r2SCAN molecular dynamics predicts that the recoil ejection of H from the surface of germanium (100) (clean p(2×2) asymmetric-dimer starting surface, HF uptake 0.8 nm⁻²) (kick along the outward normal to the H atom, which has 1 H-Ge bond to the surface and lies 0.14 Å below the highest atom, 1.28 nm² cell at 0 K, one trajectory after a recoil of 3.259 eV) has a kinetic energy of the H along the normal (at 2.29 fs) of 2.23 eV, a kinetic energy of the H along the normal (at 5.35 fs) of 0.95 eV, a kinetic energy of the H along the normal (at 9.99 fs) of 0.44 eV and a kinetic energy of the H along the normal (at 16.61 fs) of 0.22 eV.

r2SCAN molecular dynamics predicts that the recoil ejection of H from the surface of fully H-terminated Si(111) surface dosed with a further 1.7 H atoms per nm² (kick along the outward normal to the H atom, which has 1 H-Si bond to the surface and is outermost, 1.15 nm² cell at 0 K, one trajectory after a recoil of 3.591 eV) has a kinetic energy of the H along the normal (at 2.18 fs) of 2.47 eV, a kinetic energy of the H along the normal (at 5.09 fs) of 1.08 eV, a kinetic energy of the H along the normal (at 9.58 fs) of 0.47 eV and a kinetic energy of the H along the normal (at 14.97 fs) of 0.26 eV.